## monoclinic ordered PbSnSTe₀.₅Se₀.₅ [Pc, no. 7], 2 + 2 superlattice
DFT (PBEsol) results
avg. distance from Te to its 6 NNs: 3.128 angstrom
avg. distance from Se to its 6 NNs: 3.035 angstrom